a-InGaZnO (In:Ga:Zn = 10:1:1), O atom (bonded to 2 In and 1 Ga; 2.69 Å from the defect) at an O vacancy holding two H (charge 0; as two H on metals; the missing O was bonded to 3 In; nearest metals In at 1.7 Å, In at 2.3 Å, In at 2.3 Å, In at 3.1 Å and In at 3.6 Å) by LAK on r²SCAN geometries (remark: such values missed their lab check; a learned potential made the glass) -> C_Q(¹⁷O) 3.90 MHz